Computed values

crystal, space group, case, method, result
Zr2InGa2, P4/mbm, "Pb substituting for Ga, 1 in 12", DFT-PBEsol, N(E) within ~0.4 eV of EF 0.525 states/eV per atom
NaAlSe2, I-42d, -, DFT (r2SCAN), heat of formation -1.23 eV per atom
SrPdSi3, I4mm, "Sn substituting for Si (5-fold site), 1 in 27", r²SCAN-L, N(E) within ~0.4 eV of EF 0.335 states/eV per atom
AgIn, P6/mmm, -, hybrid DFT (HSE06), N(E) within ~0.4 eV of EF 0.321 states/eV per atom
Zr6CuGa2, P31m, "Cd substituting for Ga, 1 in 12", DFT-PBEsol, substitutional energy 1.42 eV
Y6CuSe3S2, C2/m, "N-for-S substitution, 1 out of 8", SG4, N(E) within ~0.4 eV of EF 0.434 states/eV per atom
TiTaAl4, I-4m2, "neutral Al vacancy (next to 8 Al and 4 Ta), 24-atom cell, from the pure elements", DFT (r2SCAN), defect formation enthalpy ΔHf 1.70 eV
V3Zn3Al, P6_3/m, "(0001) facet, 10.9 Å thin film", GAM, N(E) within ~0.2 eV of EF 0.802 states/eV per atom